DFT results

When the hcp Rh(101̄1) surface (12.3 Å thick film) is calculated with DFT (PBEsol), the mean nearest-neighbor separation is 2.637 angstrom, the z_max − z_min of the slab's atomic positions is 10.46 angstrom and the minimum interatomic distance is 2.613 angstrom.
We ran PET-MAD-S 1.6 (machine-learned potential) on ordered AlP₀.₆As₀.₄ in Imm2 and found that its minimum optical phonon frequency ω_min at the Γ point (imaginary modes negative) is 82.99 1/cm.
We ran DFT (PBEsol) on the point defect As_Si (next to 3 Si and 1 Sn) in ordered Sn₀.₂₅Si₀.₇₅ in R3m (+3% (0001) biaxial strain ({111} of the parent cubic lattice), 1 out of 21 replaced) and found that its substitution energy E_sub is 0.1 eV.
We ran DFT (PBEsol) on the neutral point defect Oᵢ in GeHfO₄ in I4₁/a (24-atom simulation cell, with respect to the elemental phases) (remark: doubtful: it includes the strain energy of another functional's geometry) and found that its E_form is 2.0 eV.